Calculated properties

1. CHf3N4Zr2 in I4mm, tetragonal, (110) surface plane, 9.1-Å-thick slab: HSE (remark: doubtful: it includes the strain energy of another functional's geometry) E_surf 1.54 J/m2
2. N6Sc8Zr in R-3, rhombohedral: SevenNet-l3i5 (machine-learned potential) formation energy per atom -1.60 eV/atom
3. ordered Cd0.25Hg0.5Zn0.25S in I-42m, tetragonal, (100) surface plane, 11.5-Å-thick slab: LDA IP 6.22 eV
4. CuAu-ordered CuInS2 in P-4m2, Mo substituting for In, 1 in 8: BLYP (remark: doubtful: it includes the strain energy of another functional's geometry) energy of substitution 1.13 eV
5. CoRuSc6 in I4/mmm, tetragonal, (100) surface plane, 4.4-Å-thick slab: HSE (remark: doubtful) work function φ 3.23 eV
6. Au2SnBi in Pmmn, (100) surface, 8.8 Å film: r²SCAN nearest-neighbor distance averaged over all atoms 2.815 Å, distance between the top and bottom atomic planes of the slab 6.601 Å, shortest interatomic contact 2.759 Å
7. ordered Hf0.5Zr0.5S2 in Cm, monoclinic: r2SCAN+D3(BJ) density ρ 4.851 g/cc, nearest-neighbor distance averaged over all atoms 2.539 Å, lattice constant a 24.48 Å, b-axis length 3.647 Å, c lattice constant 6.317 Å, conventional unit-cell parameter β 105.0 °
8. CuLaO8W2 in P-1, triclinic: BEEF-vdW calculated largest gap near EF 1.543 eV, calculated occupied-unoccupied gap 1.543 eV
9. N4Ta2TiW in P3m1, trigonal, Sb_{Ta} defect (site 2 of 2), with 12.5% antimony: HSE N(E) within ~0.4 eV of EF 0.148 states/eV per atom
10. Ba2CdH6 in I4/mmm, tetragonal, Zn_{Cd} defect, 1/5 substitution: PET-OMat-S (machine-learned potential) energy of substitution -0.51 eV
11. CuIn5Pd6 in C2/m, monoclinic, neutral V_{In} defect (site 1 of 3), 24-atom simulation cell, with respect to the elemental phases: PET-OMat-S (machine-learned potential) defect formation enthalpy ΔHf 1.63 eV
12. GeOZr3 in Cmcm, orthorhombic, (110) surface plane, 6.7-Å-thick slab: vdW-DF2 (remark: doubtful: it includes the strain energy of another functional's geometry) E_surf 1.43 J/m2
13. IrO2 in Pa-3, Pd substituting for Ir, 1 in 16: r2SCAN+SOC energy of substitution 1.22 eV
14. AlBiTe3 in P21/m, monoclinic, (010) surface plane, 4.1-Å-thick slab: PET-MAD-S 1.6 (machine-learned potential) E_surf 0.16 J/m2
15. AgIn2NaTe4 in I-42m, tetragonal, Ge_{In} defect, 1/8 substitution: PET-MAD-S 1.6+D3(BJ) (machine-learned potential) energy of substitution 1.48 eV
16. HfSe3 in P21/m, monoclinic, Cd_{Se} defect (site 2 of 3), 1/24 substitution: LDA calculated occupied-unoccupied gap 0.000 eV
17. Ru4NiSi5 in C2/m, (100) surface, 5.9 Å film: r²SCAN N(E) within ~0.2 eV of EF 0.618 states/eV per atom
18. Al5As5InSb in Cm, monoclinic, neutral Sb_{As} defect (site 5 of 5), 36 atoms per supercell: r²SCAN average outward movement of the atoms coordinating the defect site 0.137 Å, maximum displacement of a host atom from its unrelaxed position 0.149 Å
19. CoRh2Ru in P4/mmm, tetragonal, neutral V_{Rh} defect, 32 atoms per supercell: r²SCAN average outward movement of the atoms coordinating the defect site -0.033 Å, maximum displacement of a host atom from its unrelaxed position 0.038 Å
20. BIr in P-6m2, hexagonal: r²SCAN cell volume per atom 10.8 Å³/atom
21. Co3IrPt4Si4 in I-42m, tetragonal: SevenNet-l3i5 (machine-learned potential) compression modulus 219 GPa
22. WMoS2SeTe in P3m1, neutral Te vacancy (site 2 of 2), 36-atom cell, from the pure elements: r²SCAN (remark: doubtful: it includes the strain energy of another functional's geometry) defect formation enthalpy ΔHf 1.24 eV
23. SSeSn in P63mc, hexagonal: r2SCAN+D3(BJ) lattice constant a 3.745 Å, c lattice constant 12.13 Å
24. AsCoNb4 in P4/mcc, tetragonal, (101) surface plane, 5.9-Å-thick slab: GGA-PBEsol N(E) within ~0.2 eV of EF 1.003 states/eV per atom